According to BEEF-vdW, cubic In4 La1 Rh3 in Im-3m, cubic has a DOS within ~0.4 eV of E_F of 1.221 states/eV per atom and a maximum phonon frequency at Γ (simulation cell) of 211.0 1/cm.
According to r²SCAN+rVV10, a neutral Mg interstitial in MgAl4O7 in C2/c (48-atom cell, from the pure elements) has a defect formation enthalpy ΔH_f of 3.33 eV.
According to PET-OMat-S (machine-learned potential), cubic Cu16 Rh4 Ta1 Ti3 in P-43m, cubic has a v_t (polycrystal) of 2.544 km s⁻¹ and a θ_D from elastic constants of 362.6 K.
According to HSE, monoclinic As1 Cd1 Sb1 Sn1(010) surface in Cc, monoclinic (4.5 Å thick) has a calculated lowest direct band-gap energy E_dir of 1.470 eV.
According to r²SCAN, orthorhombic Ge2 Ni1 Y1(100) surface in Cmcm, orthorhombic (4.0 Å thick) has a DOS within ~0.2 eV of E_F of 0.684 states/eV per atom.
According to HSE, the neutral Mg vacancy (VMg) in tetragonal Mg2 Rh3 W1 in P4/mmm, tetragonal (24-site supercell) has a DOS within ~0.4 eV of E_F of 0.521 states/eV per atom.
At the GGA-PBEsol level, a (001) thin film of Cu1 Ni1 Te1 (~12 Å thick, indexed on the ordered crystal's axes, outermost Cu replaced by Mn) shows a ⟨d_NN⟩ of 2.553 angstrom, a height difference Δz between the highest and lowest atoms of 9.439 angstrom and a shortest interatomic distance between a substituted site and the remainder of the film of 2.505 angstrom.
At the HSE level, a neutral Si vacancy in Sc6PdSi2 in P31m (27-atom cell) shows a DOS within ~0.4 eV of E_F of 0.816 states/eV per atom.
At the r²SCAN level, monoclinic Cu1 Ga3 In1(010) surface in P21/m, monoclinic (7.8 Å thick) shows a WF of 4.33 eV.
According to r²SCAN, cubic Br6 Rb2 Zr1 in Fm-3m, cubic has an E_f of -2.00 eV atom⁻¹.
According to r²SCAN, tetragonal Al3 As2 P1 in I-4m2, tetragonal has a lattice parameter a of 3.965 angstrom and a lattice parameter c of 16.82 angstrom.
At the r²SCAN+rVV10 level, a substitutional Ni impurity at the Pd site (NiPd) in cubic Ba4 Pd3 in I-43d, cubic (1 out of 12) shows a DOS within ~0.4 eV of E_F of 0.561 states/eV per atom.
At the HSE level, the (10-10) surface of Sc3Rh4Cu in R-3m (3.8 Å film) shows a WF of 3.67 eV.
According to GGA-PBEsol, Ba3Sb2P in P-62m has a calculated maximum gap around the Fermi energy of 0.225 eV and a calculated energy of the lowest unoccupied state relative to the highest occupied state of 0.225 eV.
According to HSE, SnO2 in I41/amd has an electron band mass of 0.30 m_0. In experiments on SnO2 (P42/mnm), the electron mass is 0.3 m_e (density-of-states).
According to MVS, CrWN2 in Cm has a DOS within ~0.4 eV of E_F of 0.364 states/eV per atom and a largest local spin magnetic moment μ_spin of 3.089 μ_B.